BaPt4Al [#216]
functional: PBEsol
formation energy: -0.46 eV per atom

BaCaH2O2At2 [#8]
functional: DSH
calculated smallest valence-to-conduction band gap at the same k-point: 4.954 eV

Sn4GeSeTe4 [#160]
functional: PBEsol
remark: without LO-TO splitting
highest optical phonon frequency at Γ: 149 cm-1

Mo3Ni2 [#12]
functional: AM05
D(E) averaged from about 0.2 eV below to about 0.2 eV above EF: 0.523 states/eV per atom

Sn2GeSi [#25], +1.5% biaxial strain in the (001) plane
functional: r²SCAN+D3(BJ)
calculated bandgap: 0.00 eV

MgCdS2 [#7]
functional: PBEsol+D3(BJ)
remark: doubtful: it includes the strain energy of another functional's geometry
formation energy: -1.03 eV per atom

P2S3 [Pmn21]
functional: MS0
calculated smallest valence-to-conduction band gap at the same k-point: 2.946 eV

Fe2PtPd [#123], +0.8% biaxial strain in the (001) plane
functional: HSE06
calculated bandgap: 0.00 eV

Hf5Pt3 [#115], +1% uniaxial strain along [001]
functional: PBEsol
D(E) averaged from about 0.2 eV below to about 0.2 eV above EF: 0.708 states/eV per atom
strain-induced change in total energy: 1.819 meV/atom
uniaxial tensile stress (negative in compression): 2.961 GPa

BiAsSe [#12], at 0.5 GPa
functional: r²SCAN+D3(BJ)
distance from arsenic to the furthest atom in its first coordination sphere: 2.452 Å
volumetric strain: -1.255 %

KLaSi2O6 [#225]
functional: BEEF-vdW
θD from elastic constants: 761.9 K

Bi3AlO [Pm-3m]
functional: vdW-DF3-opt1
atomic volume: 24.1 Å³ per atom

antiperovskite Sr3NSb [Pm-3m], -2% biaxial strain in the (001) plane
functional: r2SCAN
atomic volume: 27.1 Å³ per atom

Al4Se4BrClI2 [#1]
functional: SG4
remark: doubtful
CBM effective mass: 0.41 m_0

ZrSi2C3 [#44], +3% uniaxial strain along [010], other dimensions held
functional: r2SCAN
remark: without LO-TO splitting
highest optical phonon frequency at Γ: 771 cm-1

Ta3Nb5Au2 [#38]
functional: r2SCAN
atomic volume: 17.8 Å³ per atom